Computed values

Task: estimate the r2SCAN+rVV10 result for one Ar atom in glassy TiO₂ (guest stationary in the most stable position of one cell, its centre 2.3 Å from the nearest atom of the empty glass, nearest guest–host pair Ar–O at 2.58 Å) (remark: a learned potential made the glass).
Answer: Bader atomic charge Q(Ar) -0.03 e, Δr_max of the host atoms 0.28 Å and host strain energy 0.41 eV

Task: estimate the unimolecular rate theory on r2SCAN-D4//PBE0-D3(BJ) result for gaseous Al(Me-amd)Cl2 (10 Pa in 100 Pa of N2, Me-amd: N,N'-dimethylacetamidinate) (remark: the same calculation in ωB97M-V missed its lab check on main-group rates).
Answer: log10 of an upper bound on the summed rates of all one-step unimolecular decomposition channels in s⁻¹ at 100 °C -19.6, log10 of an upper bound on the summed rates of all one-step unimolecular decomposition channels in s⁻¹ at 200 °C -12.5, log10 of an upper bound on the summed rates of all one-step unimolecular decomposition channels in s⁻¹ at 300 °C -7.9, log10 of an upper bound on the summed rates of all one-step unimolecular decomposition channels in s⁻¹ at 400 °C -4.6 and temperature for an upper-limit total one-step unimolecular decomposition rate of 0.01 s⁻¹ 510 °C